gas-phase ion-pair formation e⁻ + YCl3(NMe3) → YCl2(NMe3)⁺ + Cl⁻ + e⁻ by PBE0-D3(BJ)//ωB97X-D3(BJ) (remark: not checked against measurements) -> thermodynamic threshold (T = 0 K) 7.49 eV
gas-phase ion-pair formation e⁻ + MoCl5(py) → MoCl5⁻ + pyridine⁺ + e⁻, py: pyridine by ωB97M-V//ωB97X-D3(BJ) (remark: not checked against measurements) -> thermodynamic threshold (T = 0 K) 5.83 eV
gas-phase ion-pair formation e⁻ + PMe2(NiPr2) → PMe(NiPr2)⁺ + CH3⁻ + e⁻ by PBE0-D3(BJ)//ωB97X-D3(BJ) (remark: not checked against measurements) -> thermodynamic threshold (T = 0 K) 8.96 eV
gas-phase dissociative ionization e⁻ + As(iPr)3 → As(iPr)2⁺ + iPr + 2 e⁻ by ωB97M-V//ωB97X-D3(BJ) (remark: not checked against measurements) -> thermodynamic threshold (T = 0 K) 9.57 eV